Simulation summary

crystal	symmetry	system	theory	result	experimental value
CuInW2O8	P2, No. 3	-	DD-r²SCANH	calculated largest gap near EF 1.602 eV; calculated HOMO-LUMO energy gap ΔEHL 1.602 eV	-
SnGeSe2	P3m1, No. 156	neutral Ge-on-Sn antisite (site 2 of 3), 36-atom cell	r2SCAN meta-GGA	calculated largest gap near EF 0.373 eV; calculated HOMO-LUMO energy gap ΔEHL 0.373 eV	-
BaZrO3	I4/mcm, No. 140	Si at the O position (4-fold site), 1 in 24	HSE06 hybrid DFT	calculated largest gap near EF 1.675 eV; calculated HOMO-LUMO energy gap ΔEHL 1.611 eV; cell spin magnetic moment 2 Bohr magnetons; maximum site-projected spin moment 0.745 Bohr magnetons	undoped BaZrO3 (cubic perovskite, Pm-3m): band gap = 5.3 eV
InGa2AlP4	P1, No. 1	neutral vacancy on the Ga sublattice (site 2 of 2), 48-atom cell	MS2	calculated largest gap near EF 1.695 eV; calculated HOMO-LUMO energy gap ΔEHL 0.000 eV	-